crystal, symmetry, system, method, result
Ac₂BaP₂, I4/mmm, -, r2SCAN, ΔE_f -1.34 eV atom⁻¹
Rh₃GdC, Pm-3m, -, r2SCAN, ΔE_f -0.50 eV atom⁻¹
cadmium perrhenate (CdRe₂O₈), P-3m1, -, r2SCANh, ΔE_f -1.67 eV atom⁻¹
V₃CuSe₅, P1, -, r2SCAN+rVV10, maximum magnetic moment on an individual atom 1.88 Bohr magnetons; μ_0M 0.33 T; magnitude of the spin polarization at the Fermi level 100 %; energy change from FM to the most stable non-FM ordering 46.6 meV per magnetic atom
Au₄K₂S₃, I-42m, -, HSE06, computed E_g 3.27 eV
sodium manganate(VII) (NaMnO₄), I4₁/a, -, r2SCAN, magnetic moment per atom 0.00 μ_B/atom
NbMgNa₃O₅, P-1, non-spin-polarized, r2SCAN, computed E_g 4.40 eV
ReNb, Fd-3m, -, r2SCAN, magnetic moment per atom 0.00 μ_B/atom